Simulation summary

At the PBEsol level, PbGeAs2O8 [C2/m] (remark: doubtful) shows a hole eff. mass (directional harmonic avg.) of 1.767 m0.

According to r2SCAN, CaGaNO [Pca21, orthorhombic] (remark: doubtful) has a hole eff. mass (directional harmonic avg.) of 1.255 m0.

At the SCAN level, KSnAs (potassium tin arsenide) [P63mc, hexagonal] (+2% biaxial strain in the (10-10) plane, other dimensions held) shows a hole eff. mass (directional harmonic avg.) of 0.355 m0, an elastic strain energy of 5.055 meV per atom and a mean in-plane stress (negative in compression) of 1.245 GPa.

At the HSE06 level, Li3NbS2Se2 [Cmm2, orthorhombic] (-1.6% biaxial strain in the (100) plane) (remark: doubtful) shows a hole eff. mass (directional harmonic avg.) of 1.736 m0.

According to LDA, PtN2O2 [R-3m, rhombohedral] has a hole eff. mass (directional harmonic avg.) of 3.816 m0.

At the PBEsol level, LiNb13O33 (lithium niobium oxide) [C2/m, monoclinic] (+2.25% shear strain between [100] and [010]) (remark: doubtful: the cells may differ in a second way, such as a distortion that only some of them made, so their differences needn't come from the stated change) shows a hole eff. mass (directional harmonic avg.) of 7.827 m0 and an elastic strain energy of 0.305 meV per atom.

According to SG4, Sc2GeO5 [C2/c, monoclinic] (+1% uniaxial strain along [010]) (remark: doubtful) has a hole eff. mass (directional harmonic avg.) of 2.698 m0.

According to r²SCAN+D3(BJ), C4H12Br4FeAs [F-43m, cubic] (+3% shear strain between [001] and [110]) has a hole eff. mass (directional harmonic avg.) of 1.166 m0, a highest spin magnetic moment among all atomic sites of 3.859 Bohr magnetons, an elastic strain energy of 0.202 meV per atom and a stress in shear of 0.141 GPa.

At the TASK level, C6H9N3Te2 [P21] (remark: doubtful) shows a hole eff. mass (directional harmonic avg.) of 5.296 m0.

At the r2SCAN level, ZrMo2O8 [C2/m] (+1.6% uniaxial strain along [001]) shows a hole eff. mass (directional harmonic avg.) of 2.279 m0.

At the HLE17 level, HgPb4SSe4 [I4/m, tetragonal] shows a hole eff. mass (directional harmonic avg.) of 0.318 m0.

According to LDA, BClBrI [P21/m, monoclinic] (remark: doubtful) has a hole eff. mass (directional harmonic avg.) of 3.458 m0.

According to rev-vdW-DF2, Hf2Ti2SnS10 [C2/m] (+1.6% biaxial strain in the (100) plane) has a hole eff. mass (directional harmonic avg.) of 0.683 m0, an elastic strain energy of 2.869 meV per atom and a mean in-plane stress (negative in compression) of 1.456 GPa.

According to r2SCAN, ZnMoO4 (zinc molybdenum oxide) [I41/a, tetragonal] has a hole eff. mass (directional harmonic avg.) of 2.953 m0.

According to LAK, Ba2FeNbO6 (barium iron niobium oxide) [Fm-3m, cubic] (remark: doubtful) has a hole eff. mass (directional harmonic avg.) of 0.711 m0.

At the rVV10 level, Ge2H4O2SSe [Pc, monoclinic] (at 2 GPa) shows a hole eff. mass (directional harmonic avg.) of 0.981 m0.